Computed values

r²SCAN with half a core hole predicts that an O atom (neighbours Ga at 1.81 Å (which has 4 O), Zn at 1.88 Å (4 O), Zn at 2.06 Å (5 O)) in a-GaZnO (Ga:Zn = 1:2) (defect-free melt-quenched model 6, after rearrangement to a lower-energy configuration, 1 eV broadening, energies calibrated against the measured peak of ZnO) (remark: not checked against measurements; a learned potential made the glass) has an oxygen K-edge photoabsorption cross section at peak 1 of 3 of 1.10 Mb, an O K-edge XAS peak cross-section (peak 2 of 3) of 0.74 Mb and an O K-edge NEXAFS cross section at the 3rd of 3 maxima of 0.57 Mb.

LAK with a full core hole on r²SCAN geometries gives an O atom (neighbours Ga at 1.86 Å (which has 5 O), In at 2.10 Å (5 O), In at 2.10 Å (5 O); 2.57 Å from the defect) at an O vacancy (charge 0; the missing O was bonded to 3 In and 1 Zn; nearest metals In at 1.4 Å, In at 2.0 Å, In at 2.7 Å, Zn at 2.7 Å and Ga at 3.1 Å) in amorphous phase of InGaZnO4 (3 K/ps quench) (1 eV broadening, energies calibrated against the measured ZnO peak) (remark: not checked against measurements; a learned potential made the glass; it may ionize in a larger cell) an oxygen K-edge photoabsorption cross section at peak 1 of 3 of 0.68 Mb, an O K-edge XAS peak cross-section (peak 2 of 3) of 0.74 Mb and an O K-edge NEXAFS cross section at the 3rd of 3 maxima of 0.73 Mb.